Computed values

migration of interstitial F along the Σ3 (112) symmetric tilt grain boundary about [1-10] in CsCl-structured IrAl by PBEsol (remark: not checked against measurements) -> segregation energy referenced to the identical defect in bulk IrAl (negative values favor segregation) -2.04 eV